Calculated properties

We ran r²SCAN+U on TlPuSn2Br8 (P-1) and found that its magnetic moment at the Pu site is 4.82 μB.
When W3CrB2 (Fmm2) is calculated with DFT (r2SCAN), the magnetic moment at the Cr site is 1.64 μB and the magnetic moment at the B site is -0.04 μB.
When Ni2Rh5Pt2 (C2/m) is calculated with DFT (r2SCAN), the magnetic moment at the Ni site is 1.04 μB and the magnetic moment at the Pt site is 0.34 μB.
We ran DFT (r2SCAN) on Ti3FeCo2 (P-3m1) and found that its magnetic moment at the Fe site is 1.44 μB.
We ran r²SCAN+U+rVV10 on KHgNiCl6 (C2) and found that its magnetic moment at the Hg site is -0.12 μB and its magnetic moment at the Ni site is 1.62 μB.
We ran DFT (r2SCAN) on Fe3Ni6Rh (P21/m) and found that its magnetic moment at the Rh site is 0.84 μB.
When Cs2LaUS4 (P2/m) is calculated with r²SCAN+rVV10, the magnetic moment at the La site is 0.03 μB and the magnetic moment at the U site is 2.58 μB.
When FePd4Cu3 (P4/mmm) is calculated with DFT (r2SCAN), the magnetic moment at the Fe site is 3.50 μB and the magnetic moment at the Pd site is 0.17 μB.